Formula	Space group	System	Method	Remark	r2SCAN dissociative adsorption energy of H₂ (adjacent fragments) [eV]
Ru₂AuAl₃	Cmmm	(100) facet	r²SCAN	on the RuAl side of (100), nearest to Ru	-1.20
Ti₂AlSi₃	Amm2	(001) facet	r²SCAN	on the first side of (001), nearest to Si	0.41
V-phase Ti₄Ni₄Si₇	-	(100) facet	r²SCAN	on (100), nearest to Si and Ti	-1.43